{"formula": "cubic Cs₂PoI₆", "sg": "Fm3̄m", "case": "(111) surface, 6.8 Å film", "xc": "BLYP+D3(BJ)", "surface energy [J/m²]": 0.24}
{"formula": "monoclinic Zn₂Mg₂Se₃Te", "sg": "Cm", "case": "neutral vacancy on the Mg sublattice (V_Mg) (site 1 of 2), 32-atom cell", "xc": "r2SCAN", "remark": "doubtful: the moment doesn't fit the electron count, so bands are partly filled on this k-mesh", "computed widest gap near the Fermi level [eV]": 2.060, "computed gap between filled and empty levels [eV]": 0.000}
{"formula": "LN-type SnZnO₃", "case": "substitutional Cu impurity at the Sn site (Cu_Sn), 1 in 8", "xc": "r2SCAN", "computed widest gap near the Fermi level [eV]": 1.110, "computed gap between filled and empty levels [eV]": 0.000, "lab value": "undoped SnZnO3 (R3c): band gap = 3.4 eV"}
{"formula": "tetragonal MoRbPO₅Cl", "sg": "P4/nmm", "case": "(100) surface, 12.9 Å film", "xc": "PBEsol", "surface energy [J/m²]": 0.36}